DFT results

compound, case, theory, remark, ground-state q_Bader(Hf) [e], q_Bader(Hf) with the core hole (hole charge included) [e]
"HfO2(-111) (monoclinic, fluorinated, F coverage 18.3 nm⁻²)", "surface Hf atom (bonded to 5 F and 3 O, and to N of the adsorbate; 1.6 Å below the adsorbate-free surface's top heavy atom) beside intact adsorbed N2H4, at a coverage of 0.76/nm²", r2SCAN on r2SCAN+rVV10 geometries, "the surface is metastable, as it has a lower form; a bond of the surface opens", 2.75, 2.92